First-principles data

Within DFT (r2SCAN), a 2D sheet of SnGeS₃ (P2₁/c) (2-layer-thick film) is found to have an ionization energy of 5.67 eV. Within DFT (r2SCAN), Se incorporated on the P sublattice (Se_P) (site 2 of 5) in B₆P₅As (Cm) (sublattice concentration 1/10) is found to have a lattice constant a of 16.85 Å, a lattice constant b of 3.254 Å, a lattice constant c of 5.649 Å, a mean distance from the doped site to its 4 nearest neighbours of 2.097 Å and a change in volume per atom of 1.579 %. A neutral H-site vacancy (V_H) (site 1 of 3) in SrMg₂H₆ (P4/mmm) (supercell of 72 atoms) was studied in DFT (r2SCAN), where its net spin moment of the cell equals 1 μB and its largest spin moment on one atom equals 0.023 μB. Within PET-MAD-S 1.6 (machine-learned potential), the (010) facet of SrMgZn₂F₈ (Cmmm) (10.6 Å slab) is found to have a surface energy of 0.48 J/m². Within HISS, Si incorporated on the Al sublattice (Si_Al) (12-fold site) in CoAl₄ (I4/mmm) (sublattice concentration 1/36) is found to have a density of states within about 0.4 eV of the Fermi level of 0.311 states/eV per atom. Ga incorporated on the Sn sublattice (Ga_Sn) in dicalcium stannate (Pbam) (sublattice concentration 1/8) was studied in DFT (PBEsol), where its net spin moment of the cell equals 0.993 μB and its largest spin moment on one atom equals 0.096 μB. Within vdW-DF-C09, the (001) facet of ZrNiSi (I4/mmm) (6.5 Å slab) (remark: doubtful: it includes the strain energy of another functional's geometry) is found to have a surface energy of 2.45 J/m². Within DFT (r2SCAN), N incorporated on the O sublattice (N_O) (site 4 of 5) in Ta₂TiO₆ (C2/m) (dopant: N, 8.33%) is found to have a density of states within about 0.4 eV of the Fermi level of 0.288 states/eV per atom, a spin polarisation near the Fermi level of 45.24 %, a net spin moment of the cell of 2.922 μB and a largest spin moment on one atom of 0.807 μB. Within r2SCAN+D3(BJ)-ATM, ordered K₀.₂Na₀.₈I (Immm) is found to have a theoretical band gap of 4.42 eV. Within SCAN+rVV10, a film with its surfaces parallel to the (0001) planes of Pt₃Zn₂ (t_film ≈ 11 Å, surface ∥ parent {111}_cubic, outermost Pt → Ir) is found to have a work function of 5.70 eV. Within BEEF-vdW, Cl incorporated on the S sublattice (Cl_S) (site 1 of 3) in HfSnS₃Se (P-1) (sublattice concentration 1/12) is found to have a theoretical widest gap near the Fermi level of 0.392 eV and a theoretical gap between filled and empty levels of 0.000 eV. Within DFT (LDA), Cd incorporated on the Ag sublattice (Cd_Ag) in KAg₃ZrSe₄ (P-43m) (dopant: Cd, 8.33%) (remark: doubtful) is found to have a net spin moment of the cell of 0.026 μB and a largest spin moment on one atom of 0.003 μB. The (010) surface of TiMoAl2 (Imm2) (8.4 Å film) was studied in hybrid DFT (HSE06) (remark: doubtful: it includes the strain energy of another functional's geometry), where its surface energy equals 1.99 J/m². Au incorporated on the Ag sublattice (Au_Ag) in SrScAg₂ (P4/mmm) (sublattice concentration 1/16) was studied in DFT (r2SCAN), where its lattice constant a equals 3.592 Å, its lattice constant c equals 7.475 Å, its mean distance from the doped site to its 5 nearest neighbours equals 2.893 Å and its change in volume per atom equals -0.319 %. Within HISS+SOC, the (10-10) facet of ThNiAl (P-62m) (18.0 Å slab) (remark: doubtful: it includes the strain energy of another functional's geometry) is found to have a surface energy of 1.65 J/m². Within DFT (r2SCAN), W incorporated on the Ti sublattice (W_Ti) in LaTiAlGe₂ (I-4m2) (sublattice concentration 1/5) is found to have a density of states within about 0.4 eV of the Fermi level of 0.691 states/eV per atom. Rh2O3(II)-type diiron trioxide was studied in DFT (r2SCAN), where its lattice constant a equals 7.468 Å, its lattice constant b equals 5.104 Å and its lattice constant c equals 5.258 Å. The (100) facet of Ca₂PdH₄ (I4/mmm) (7.0 Å slab) was studied in HSEsol, where its theoretical smallest direct gap equals 0.293 eV. Within DFT (r2SCAN), a neutral O vacancy in ScNiNO (Pmmm) (32-atom cell) is found to have a net spin moment of the cell of 0.000 μB and a largest spin moment on one atom of 1.532 μB. Within DFT (r2SCAN), Bi incorporated on the Si sublattice (Bi_Si) in nickel monosilicide (Pmmn) (sublattice concentration 1/16) is found to have a substitution energy of 3.73 eV. ScWF₆ (Fm-3m) was studied in DFT (r2SCAN), where its density of states within about 0.4 eV of the Fermi level equals 0.935 states/eV per atom. Within hybrid DFT (HSE06), the (101) facet of Pt₂AgZn₂ (P4/mbm) (10.5 Å slab) (remark: doubtful: it includes the strain energy of another functional's geometry) is found to have a surface energy of 1.51 J/m². Ti₃Pt (Pm-3n) was studied in DFT (PBEsol), where its density of states within about 0.4 eV of the Fermi level equals 1.202 states/eV per atom. Within hybrid DFT (HSE06), the (001) facet of ScPtIn₂ (Cmcm) (7.6 Å slab) is found to have a density of states within about 0.2 eV of the Fermi level of 0.436 states/eV per atom.